First-principles data

As2Rh in P21/c (temperature: 300) was studied in HSE, where its lattice thermal conductivity in its best direction at 300 K by the Boltzmann equation in HSE06 equals 35.88 W/(m K), its mean lattice thermal conductivity with one isotope of each element at 300 K by the Boltzmann equation in HSE06 equals 33.35 W/(m K), its share of the heat-carrying phonons' scattering that is by four-phonon collisions at 300 K by the Boltzmann equation in HSE06 equals 4.0 %, its free path beyond which half of the heat is carried at 300 K by the Boltzmann equation in HSE06 equals 103.6 nm, its lattice thermal conductivity along a at 300 K by the Boltzmann equation in HSE06 equals 31.90 W/(m K) and its lattice thermal conductivity along b at 300 K by the Boltzmann equation in HSE06 equals 35.88 W/(m K). Within HSE, MgHgGe2P4 in I-4 (temperature: 300) is found to have a lattice thermal conductivity in its best direction at 300 K by the Boltzmann equation in HSE06 of 7.38 W/(m K), a mean lattice thermal conductivity with one isotope of each element at 300 K by the Boltzmann equation in HSE06 of 7.29 W/(m K), a share of the heat-carrying phonons' scattering that is by four-phonon collisions at 300 K by the Boltzmann equation in HSE06 of 14.0 %, a free path beyond which half of the heat is carried at 300 K by the Boltzmann equation in HSE06 of 186.6 nm, a lattice thermal conductivity along a at 300 K by the Boltzmann equation in HSE06 of 7.38 W/(m K) and a lattice thermal conductivity along b at 300 K by the Boltzmann equation in HSE06 of 7.38 W/(m K). O4TaV in I41md (temperature: 300) was studied in HSE (remark: without scattering by spins), where its lattice thermal conductivity in its best direction at 300 K by the Boltzmann equation in HSE06 equals 12.73 W/(m K), its mean lattice thermal conductivity with one isotope of each element at 300 K by the Boltzmann equation in HSE06 equals 12.57 W/(m K), its lattice thermal conductivity along a at 300 K by the Boltzmann equation in HSE06 equals 12.73 W/(m K), its lattice thermal conductivity along b at 300 K by the Boltzmann equation in HSE06 equals 12.73 W/(m K) and its lattice thermal conductivity along c at 300 K by the Boltzmann equation in HSE06 equals 12.23 W/(m K). Within HSE, perovskite DyGaO3 is found to have a lattice thermal conductivity in its best direction at 300 K by the Boltzmann equation in HSE06 of 6.75 W/(m K). Al2C3N6 in R-3c was studied in HSE, where its lattice thermal conductivity in its best direction at 300 K by the Boltzmann equation in HSE06 equals 17.02 W/(m K). Within HSE, Gd3CuO6 in P-1 (temperature: 300) (remark: without scattering by spins) is found to have a lattice thermal conductivity in its best direction at 300 K by the Boltzmann equation in HSE06 of 4.13 W/(m K), a mean lattice thermal conductivity with one isotope of each element at 300 K by the Boltzmann equation in HSE06 of 3.61 W/(m K), a lattice thermal conductivity along a at 300 K by the Boltzmann equation in HSE06 of 4.04 W/(m K), a lattice thermal conductivity along b at 300 K by the Boltzmann equation in HSE06 of 3.67 W/(m K) and a lattice thermal conductivity along c at 300 K by the Boltzmann equation in HSE06 of 2.99 W/(m K). Cd6O8Pt in Fm-3m (temperature: 300) was studied in HSE, where its lattice thermal conductivity in its best direction at 300 K by the Boltzmann equation in HSE06 equals 4.70 W/(m K), its mean lattice thermal conductivity with one isotope of each element at 300 K by the Boltzmann equation in HSE06 equals 4.73 W/(m K), its share of the heat-carrying phonons' scattering that is by four-phonon collisions at 300 K by the Boltzmann equation in HSE06 equals 9.8 %, its free path beyond which half of the heat is carried at 300 K by the Boltzmann equation in HSE06 equals 50.2 nm, its lattice thermal conductivity along a at 300 K by the Boltzmann equation in HSE06 equals 4.70 W/(m K) and its lattice thermal conductivity along b at 300 K by the Boltzmann equation in HSE06 equals 4.70 W/(m K). Within HSE, alpha-Ga4GeO8 in C2/m is found to have a lattice thermal conductivity in its best direction at 300 K by the Boltzmann equation in HSE06 of 22.12 W/(m K) and a rise in the lattice thermal conductivity in HSE06 at 300 K with one isotope of each element of 1.21 %. Within HSE, Mg2ZnTe3 in Cc is found to have a lattice thermal conductivity in its best direction at 300 K by the Boltzmann equation in HSE06 of 11.41 W/(m K). Within HSE, BaO3Zn2 in Cmc21 (temperature: 300) is found to have a lattice thermal conductivity in its best direction at 300 K by the Boltzmann equation in HSE06 of 3.89 W/(m K), a mean lattice thermal conductivity with one isotope of each element at 300 K by the Boltzmann equation in HSE06 of 3.40 W/(m K), a share of the heat-carrying phonons' scattering that is by four-phonon collisions at 300 K by the Boltzmann equation in HSE06 of 9.0 %, a free path beyond which half of the heat is carried at 300 K by the Boltzmann equation in HSE06 of 42.5 nm, a lattice thermal conductivity along a at 300 K by the Boltzmann equation in HSE06 of 2.76 W/(m K) and a lattice thermal conductivity along b at 300 K by the Boltzmann equation in HSE06 of 3.46 W/(m K). ordered Hf0.5Ti0.5O2 in P21212 (temperature: 300) was studied in HSE, where its lattice thermal conductivity in its best direction at 300 K by the Boltzmann equation in HSE06 equals 5.55 W/(m K), its mean lattice thermal conductivity with one isotope of each element at 300 K by the Boltzmann equation in HSE06 equals 4.34 W/(m K), its share of the heat-carrying phonons' scattering that is by four-phonon collisions at 300 K by the Boltzmann equation in HSE06 equals 10.0 %, its free path beyond which half of the heat is carried at 300 K by the Boltzmann equation in HSE06 equals 28.0 nm, its lattice thermal conductivity along a at 300 K by the Boltzmann equation in HSE06 equals 4.50 W/(m K) and its lattice thermal conductivity along b at 300 K by the Boltzmann equation in HSE06 equals 5.55 W/(m K). Within HSE, AlCNSi in P3m1 (temperature: 300) is found to have a lattice thermal conductivity in its best direction at 300 K by the Boltzmann equation in HSE06 of 350.12 W/(m K), a mean lattice thermal conductivity with one isotope of each element at 300 K by the Boltzmann equation in HSE06 of 321.82 W/(m K), a share of the heat-carrying phonons' scattering that is by four-phonon collisions at 300 K by the Boltzmann equation in HSE06 of 2.0 %, a free path beyond which half of the heat is carried at 300 K by the Boltzmann equation in HSE06 of 494.3 nm, a lattice thermal conductivity along a at 300 K by the Boltzmann equation in HSE06 of 350.12 W/(m K) and a lattice thermal conductivity along b at 300 K by the Boltzmann equation in HSE06 of 350.12 W/(m K). MoTeSe in P-3m1 (temperature: 300) was studied in HSE06+D3, where its lattice thermal conductivity in its best direction at 300 K by the Boltzmann equation in HSE06 equals 33.68 W/(m K), its mean lattice thermal conductivity with one isotope of each element at 300 K by the Boltzmann equation in HSE06 equals 26.07 W/(m K), its share of the heat-carrying phonons' scattering that is by four-phonon collisions at 300 K by the Boltzmann equation in HSE06 equals 1.9 %, its free path beyond which half of the heat is carried at 300 K by the Boltzmann equation in HSE06 equals 108.0 nm, its lattice thermal conductivity along a at 300 K by the Boltzmann equation in HSE06 equals 33.68 W/(m K) and its lattice thermal conductivity along b at 300 K by the Boltzmann equation in HSE06 equals 33.68 W/(m K). Within HSE, MgCN2 in R-3m (temperature: 300) is found to have a lattice thermal conductivity in its best direction at 300 K by the Boltzmann equation in HSE06 of 26.23 W/(m K), a mean lattice thermal conductivity with one isotope of each element at 300 K by the Boltzmann equation in HSE06 of 22.45 W/(m K), a share of the heat-carrying phonons' scattering that is by four-phonon collisions at 300 K by the Boltzmann equation in HSE06 of 27.5 %, a free path beyond which half of the heat is carried at 300 K by the Boltzmann equation in HSE06 of 19.6 nm, a lattice thermal conductivity along a at 300 K by the Boltzmann equation in HSE06 of 19.50 W/(m K) and a lattice thermal conductivity along b at 300 K by the Boltzmann equation in HSE06 of 19.50 W/(m K). Within HSE06+D3, SnP2S6 in R3 (temperature: 300) is found to have a lattice thermal conductivity in its best direction at 300 K by the Boltzmann equation in HSE06 of 7.40 W/(m K), a mean lattice thermal conductivity with one isotope of each element at 300 K by the Boltzmann equation in HSE06 of 5.58 W/(m K), a share of the heat-carrying phonons' scattering that is by four-phonon collisions at 300 K by the Boltzmann equation in HSE06 of 6.1 %, a free path beyond which half of the heat is carried at 300 K by the Boltzmann equation in HSE06 of 77.6 nm, a lattice thermal conductivity along a at 300 K by the Boltzmann equation in HSE06 of 7.40 W/(m K) and a lattice thermal conductivity along b at 300 K by the Boltzmann equation in HSE06 of 7.40 W/(m K). spinel In2O4Zn was studied in HSE, where its lattice thermal conductivity in its best direction at 300 K by the Boltzmann equation in HSE06 equals 16.98 W/(m K).